## tetragonal VRh$_{2}$Sn intermetallic [I4/mmm], (100) face, 6.0 Å film
r2SCAN results
N(E) within ~0.2 eV of E$_{F}$: 0.853 states/eV per atom
spin polarization near E$_{F}$: 20.83 %
largest atomic spin magnetic moment: 2.298 μ_B

## Zr4CrN5 [Immm], neutral Zr vacancy (site 1 of 2), 30-atom cell, from the pure elements
PBEsol results
E$_{f}$: 3.28 eV

## cubic tantalum(IV) carbide
LDA results
remark: doubtful
N(E) within ~0.4 eV of E$_{F}$: 0.312 states/eV per atom

## orthorhombic barium silver titanium sulfide (BaAg$_{2}$TiS$_{4}$) [I222], (010) face, 3.5 Å film
LDA results
specific surface energy: 0.39 J/m²

## trigonal Ge2 Te5 Y2 [P$\bar{3}$m1], $\mathrm{Sn_{Ge}}$, 1 in 8
rVV10 results
a: 4.381 Å
unit cell dimension c: 17.62 Å
mean dopant–neighbour distance over the 6 closest atoms: 3.169 Å
relative change in volume per atom: 1.104 %

## hexagonal FeCo$_{3}$ intermetallic [P$\bar{6}$m2], (11$\bar{2}$0) face, 7.4 Å film
r2SCAN results
N(E) within ~0.2 eV of E$_{F}$: 0.707 states/eV per atom
largest atomic spin magnetic moment: 3.072 μ_B

## tetragonal aluminum indium gallium nitride (AlIn$_{2}$GaN$_{4}$) [P$\bar{4}$2m]
r²SCAN+D3(BJ) results
atomic volume: 13.0 Å^3/atom

## trigonal Ga4 S1 Se1 Te2 [P3m1], $\mathrm{v_{S}}^{0}$, 32-atom cell
PBE+D3(BJ) results
average outward breathing displacement of the defect's nearest neighbours: 0.434 Å
greatest distance moved by any host atom: 0.798 Å

## rhombohedral Ge1 Mg1 O6 Sn1 Zn1 [R3], $\mathrm{Cd_{Zn}}$, 1 in 4
PBEsol results
substitutional energy: 0.85 eV

## rhombohedral C1 Ge1 Si2 [R3m], $\mathrm{v_{C}}^{0}$, 28-atom cell
LDA results
average outward breathing displacement of the defect's nearest neighbours: -0.234 Å
greatest distance moved by any host atom: 1.471 Å

## perovskite CaZrS3 [Pnma]
HSE06@PBE results
theoretical energy gap: 2.32 eV

## monoclinic indium gallium aluminum nitride (InGa$_{3}$Al$_{2}$N$_{6}$) [Pm], $\mathrm{Sc_{Al}}$ (site 2 of 2), 1 in 4
LDA results
remark: doubtful: it includes the strain energy of another functional's geometry
substitutional energy: -0.12 eV

## Tl2O [R-3m], sheet, 3 layers
rev-vdW-DF2 results
valence band maximum below the vacuum level: 4.91 eV

## tetragonal Zr$_{4}$CuHg intermetallic [P4/mmm], (101) face, 12.4 Å film
PBE results
work function φ: 3.34 eV

## monoclinic gallium indium arsenide (Ga$_{2}$In$_{3}$As$_{5}$) [Cm], $\mathrm{v_{As}}^{0}$ (site 4 of 5), 40-atom cell
PBEsol+D3(BJ) results
remark: doubtful
total magnetization of the cell: 0.001 μ_B
largest atomic spin magnetic moment: 0.000 μ_B

## tetragonal zinc thiochromite (ZnCr$_{2}$S$_{4}$) [I4$_{1}$/amd], $\mathrm{Ga_{Zn}}$, 1 in 4
PBE results
remark: doubtful: the moment doesn't fit the electron count, so bands are partly filled on this k-mesh
theoretical energy gap between occupied and unoccupied states: 0.000 eV